Q: What does HSE06 hybrid DFT give for Y2SiS [#12]?
A: The cell volume per atom is 23.0 Å3/atom.